Computed values

rev-vdW-DF2 run on adlayer of chd on Ir(211), 1.82 nm² cell, chd: 1,3-cyclohexadiene (remark: not checked against measurements) finished: average E_ads at 3.8 adsorbates/nm², negative for exothermic adsorption = -1.71 eV
optB88-vdW//rev-vdW-DF2 run on adlayer of iPr-dad on Ni(111), 1.32 nm² cell, iPr-dad: 1,4-diisopropyl-1,4-diazabutadiene (remark: not checked against measurements; a forced packing, past saturation) finished: average E_ads at 3.0 adsorbates/nm², negative for exothermic adsorption = -0.97 eV
RPBE//rev-vdW-DF2 run on adlayer of iPr-dad on Ni-terminated δ-Ni2Si(100) (axes b < a < c), 1.57 nm² cell, iPr-dad: 1,4-diisopropyl-1,4-diazabutadiene (remark: not checked against measurements) finished: average E_ads at 0.6 adsorbates/nm², negative for exothermic adsorption = -0.35 eV, average E_ads at 1.3 adsorbates/nm², negative for exothermic adsorption = -0.24 eV, average E_ads at 2.5 adsorbates/nm², negative for exothermic adsorption = 1.07 eV
rev-vdW-DF2 run on C₂H₄ adlayer on the Rh(211) surface, supercell area of 1.07 nm² (remark: a forced packing, past saturation) finished: average E_ads at 7.5 adsorbates/nm², negative for exothermic adsorption = -0.80 eV
r²SCAN+rVV10//rev-vdW-DF2 run on PF₃ adlayer on the Pt(111) surface, supercell area of 1.29 nm² finished: average E_ads at 5.4 adsorbates/nm², negative for exothermic adsorption = -2.10 eV
rev-vdW-DF2 run on CO-covered Si-terminated CoSi₂(111), supercell area of 1.12 nm² (remark: not checked against measurements) finished: average E_ads at 12.6 adsorbates/nm², negative for exothermic adsorption = -0.68 eV
r²SCAN+rVV10//rev-vdW-DF2 run on an adlayer of AlCl on Ru(0001), 1.02 nm² cell (remark: not checked against measurements; at best metastable in rev-vdW-DF2; a forced packing, past saturation) finished: average E_ads at 13.8 adsorbates/nm², negative for exothermic adsorption = -2.62 eV
r²SCAN+rVV10//rev-vdW-DF2 run on adlayer of iPr-dad on Co/Si-terminated CoSi(100), 1.56 nm² cell, iPr-dad: 1,4-diisopropyl-1,4-diazabutadiene (remark: not checked against measurements; a forced packing, past saturation; the slab's lower magnetic state isn't used) finished: average E_ads at 3.2 adsorbates/nm², negative for exothermic adsorption = -0.74 eV
optB88-vdW//rev-vdW-DF2 run on CH₃ adlayer on the Mo(321) surface, supercell area of 1.11 nm² finished: average E_ads at 10.8 adsorbates/nm², negative for exothermic adsorption = -2.07 eV
optB88-vdW//rev-vdW-DF2 run on an adlayer of NO on Si-terminated HfSi(210) (axes b < c < a), 1.07 nm² cell (remark: not checked against measurements; the surface itself rearranges; at best metastable in rev-vdW-DF2) finished: average E_ads at 9.4 adsorbates/nm², negative for exothermic adsorption = -2.49 eV, average E_ads at 10.3 adsorbates/nm², negative for exothermic adsorption = -2.39 eV
rev-vdW-DF2 run on layer of NO adsorbed on the scandium/silicon-terminated (010) facet of ScSi (indexed with c < a < b), supercell area of 1.16 nm² (remark: not checked against measurements; the surface itself rearranges; lies above a mixture of thinner and denser layers in rev-vdW-DF2; the program warned about an electronic state) finished: average E_ads at 5.2 adsorbates/nm², negative for exothermic adsorption = -3.37 eV
r²SCAN+rVV10//rev-vdW-DF2 run on adlayer of cod on Al/Ir-terminated IrAl(110), 1.02 nm² cell, cod: 1,5-cyclooctadiene (remark: not checked against measurements; a forced packing, past saturation) finished: average E_ads at 3.9 adsorbates/nm², negative for exothermic adsorption = -0.98 eV
r²SCAN+rVV10//rev-vdW-DF2 run on CO-covered Al/Co-terminated CoAl(110), supercell area of 0.91 nm² (remark: not checked against measurements; the program warned about an electronic state; the slab's lower magnetic state isn't used) finished: average E_ads at 4.4 adsorbates/nm², negative for exothermic adsorption = -2.53 eV
optB88-vdW//rev-vdW-DF2 run on NO-covered Si-terminated NbSi₂(10-12), supercell area of 1.53 nm² (remark: not checked against measurements; the surface itself rearranges) finished: average E_ads at 3.9 adsorbates/nm², negative for exothermic adsorption = -2.62 eV, average E_ads at 5.2 adsorbates/nm², negative for exothermic adsorption = -2.60 eV
optB88-vdW//rev-vdW-DF2 run on CH₃-covered N/Ti-terminated TiN(100), supercell area of 1.07 nm² (remark: not checked against measurements) finished: average E_ads at 0.9 adsorbates/nm², negative for exothermic adsorption = -1.88 eV, average E_ads at 2.8 adsorbates/nm², negative for exothermic adsorption = -1.87 eV, average E_ads at 5.6 adsorbates/nm², negative for exothermic adsorption = -1.83 eV, average E_ads at 6.5 adsorbates/nm², negative for exothermic adsorption = -1.78 eV, average E_ads at 7.5 adsorbates/nm², negative for exothermic adsorption = -1.72 eV, average E_ads at 8.4 adsorbates/nm², negative for exothermic adsorption = -1.63 eV
optB88-vdW//rev-vdW-DF2 run on CH₃/γ-TiAl(110) (Al-terminated), supercell area of 1.37 nm² (remark: not checked against measurements) finished: average E_ads at 0.7 adsorbates/nm², negative for exothermic adsorption = -1.89 eV